DFT results

| Crystal | Space group | Method | Result |
|---|---|---|---|
| NaNb10O18 | P21/c, no. 14 | r²SCAN | convex hull distance ΔE_hull 9 meV atom⁻¹; E_coh 6.70 eV atom⁻¹; D_calc 5.82 g cm⁻³ |
| Mn(H2PO4)2·2H2O | P21/c, no. 14 | r2SCAN+U+rVV10 | elastic constant C46 -4.4 GPa |